Computed values

Formula, Space group, System, Functional, Result
AlTi6Sb, "P-6m2, #187", under 7.5 GPa pressure, r2SCAN meta-GGA, D(E) averaged from about 0.2 eV below to about 0.2 eV above EF 0.915 states/eV per atom
Al2CoCu, P4/mmm, -, WC, D(E) averaged from about 0.2 eV below to about 0.2 eV above EF 0.465 states/eV per atom; average Fermi velocity 4.637 10⁵ m/s; spin polarization P close to the Fermi level 2.52 %; highest spin magnetic moment among all atomic sites 0.270 μB